Calculated properties

[r2SCAN+rVV10] (111) face of silicon capped with hydrogen atoms, reaction BH3(g) + H* → BH2* + H2(g) (exchange with a surface group; the two bonds swap partners) at a surface Si atom, surface cell area 1.15 nm²: length of the new B-Si bond in the product = 1.98 Å